First-principles data

Q: What does DFT-PBEsol give for Sb2OS2 (Cmc21)?
A: The incompressibility is 45 GPa.

Task: estimate the DFT-PBEsol result for MoGeSi (P4/nmm).
Answer: incompressibility 188 GPa

Q: What does DFT-r2SCAN give for LaYSb (P4/nmm)?
A: The incompressibility is 60 GPa.

Task: estimate the rVV10 result for SnZnSeTe (P63mc).
Answer: incompressibility 27 GPa